Simulation summary

## Al₄Ca₁₅Sb₆Te₁₂ (C2/m, #12)
DFT-HSE06 results
theoretical band gap: 1.2 eV

## Ir₂RuPdTe₈ (P1̄, #2)
r²SCAN+rVV10 results
shear modulus: 57 GPa
Young's modulus: 145 GPa

## CuSr₂SF₃ (P4/nmm, #129)
DFT-HSE06 results
theoretical band gap: 3.0 eV

## Ba₃Ti₃O₁₂B₂ (P6̄2m, #189)
r²SCANh results
theoretical band gap: 3.5 eV

## Ga₂Zn₂CuLiSi₆S₆ (C2/m, #12)
r²SCAN+rVV10 results
bulk modulus: 74 GPa

## TiGe (Pnma), (211) surface
DFT-PBEsol results
work function: 4.1 eV

## orthorhombic TaNaO₃ (Pnma, #62), (100) slab
DFT-r2SCAN results
surface energy: 1.3 J/m2

## Hg₉Sr₃TeS₁₁ (P1, #1)
r²SCAN+rVV10 results
shear modulus: 15 GPa
Young's modulus: 36 GPa

## GeAs2O7 (C2)
r²SCAN+rVV10 results
bulk modulus: 112 GPa

## Mo₁₆Ta₁₈RaAs₄ (P4/mmm, #123)
r²SCAN+rVV10 results
volume: 18 Å³/atom

## IrHf₃Si₃ (C2/m, #12)
DFT-r2SCAN results
density: 11.60 g/cm³
energy above competing phases: 44 meV/atom
cohesive energy: 6.69 eV/atom
states at Fermi level: 0.42 per eV per atom

## CaAl2Si2-type Mg₂BaAs₂ (P3̄m1, #164)
HSE06 with spin-orbit coupling where it matters, at 300 K results
density-of-states mass of the holes in HSE06: 0.61 mₑ

## ZrGeSi (Fdd2, #43)
DFT-r2SCAN results
volume: 17 Å³/atom

## Cd₃B₂O₆ (Pnnm, #58), (101) slab
DFT-r2SCAN results
surface energy: 0.7 J/m2

## Si₃₉C₄₁ (P1, #1)
DFT-HSE06 results
theoretical band gap: 3.0 eV

## AlGa₃Co₈Ta₄ (I4/mmm, #139)
DFT-r2SCAN results
spin polarisation of the current, negative for the minority spin: 100 %
lowest plasma frequency of any direction: 2.99 eV
highest plasma frequency of any direction: 3.05 eV
resistivity times mean free path: 27.2 10⁻¹⁶ Ω m²
resistivity times mean free path, along the best axis: 26.7 10⁻¹⁶ Ω m²
resistivity times mean free path, along the worst axis: 28.1 10⁻¹⁶ Ω m²

## ZrP (Fm3̄m, #225), He interstitial
DFT-r2SCAN results
binding energy of one added He atom: -3.05 eV
volume that one added He atom takes up: 8.4 Å³
change of the cell's net moment with one He atom added: 0.00 μB

## Ni₅Li₄O₁₂ (C2/c, #15), element: O
r²SCAN+U results
energy of a vacancy of O in a face: 0.39 eV

## TaMnMg₄N₆ (C2/m, #12), (132) slab
DFT-r2SCAN results
work function: 4.2 eV

## AlGaAg₂O₄ (Pc, #7)
DFT-HSE06 results
energy of formation: -1.6 eV/atom

## titanite-type CaSi₂O₅ (C2/c, #15)
DFT-HSE06 results
theoretical band gap: 7.0 eV

## Co₂Si (I4/mcm, #140)
DFT-r2SCAN results
largest atomic moment: 1.29 μB
magnetisation: 0.00 T
size of the spin polarisation at Fermi level: 0.00 %
lead of parallel spins over the best other order: -19 meV per magnetic atom

## LuLaCaO₄ (Pnma, #62)
PBE0 results
net moment: 0.0 μB/atom

## GaLi₂BS₄ (I4̄, #82)
DFT-r2SCAN results
mean electron mass: 0.47 m_e

## Pb₃Hf₆C₄ (P6₃/mmc, #194), (0001) slab
DFT-r2SCAN results
work function: 4.8 eV

## Tc₃Si (P4₂/n, #86)
DFT-r2SCAN results
net moment: 0.0 μB/atom

## BeNiCoSi (P2₁, #4), H interstitial
DFT-r2SCAN results
binding energy of one added H atom: -0.34 eV
volume that one added H atom takes up: 2.7 Å³
change of the cell's net moment with one H atom added: 0.17 μB

## Li3Mg2Be2Al3S10 (P21)
DFT-r2SCAN results
volume: 19 Å³/atom

## Ba2TeS (R-3m)
DFT-HSE06 results
net moment: 0.0 μB/atom

## MgTa2O6 (P-31m)
NEVPT2 results
energy of Ni²⁺'s ³T2 band: 0.67 eV
energy of Ni²⁺'s ³T1(F) band: 1.15 eV
energy of Ni²⁺'s ³T1(P) band: 2.89 eV

## Sn₂Rh₃B (P6/mmm, #191)
DFT-PBEsol results
volume: 16 Å³/atom

## ReN₂ (Pa3̄, #205)
DFT-r2SCAN results
density: 11.94 g/cm³
cohesive energy: 5.12 eV/atom